crystal & case & theory & total net spin on hafnium atoms [electrons] & total net spin on molybdenum atoms [electrons] & total net spin on oxygen atoms [electrons] \\
\hline
baddeleyite-type hafnium oxide & Mo interstitial defect, charge +1, spin 1/2, about C1 symmetry & DD-PBE0 on HSE06 geometries & 0.03 & 0.78 & 0.19 \\